| Crystal | System | Method | Remark | Result |
|---|---|---|---|---|
| amorphous Al2O3 with 7.2 OH per nm² | reaction [C4H12NSi]* + Mo(MeCp)(CO)2(NO) → [C4H12NSi]Mo(MeCp)(CO)(NO)* + CO (Mo(MeCp)(CO)2(NO) = dicarbonyl(methylcyclopentadienyl)(nitrosyl)molybdenum) at a full inhibitor layer of bis(dimethylamino)dimethylsilane (bound by SiMe2(NMe2)2 + H* → SiC4H12N* + C2H7N; 1.8 per nm²), 1.11 nm² cell | optB88-vdW//r2SCAN+rVV10 | not checked against measurements; one patch of a glass that a learned potential made; the slab has a lower form | reaction energy (from the separated reactants to the adsorbed products) 0.63 eV; reaction energy (from the separated reactants to the separated products) 0.87 eV |
| amorphous phase of TiO2 | reaction Ti-O + H2O → Ti-OH + H-O of one molecule with one Ti-O bond, single typical site: bond length 1.92 Å, Ti under attack with 6 O neighbors, departing O with 3 Ti neighbors and angles to the bond of 97° and 155° | PBE0-D3(BJ) on r2SCAN+rVV10 geometries | the same calculation in r2SCAN+rVV10 missed its lab check on reaction energies; a learned potential made the glass; other bonds change too; the search is unsure in glasses with a metal; the attacked bond doesn't fully break | reaction energy (from the free gas and the empty glass, negative if favourable) 0.42 eV |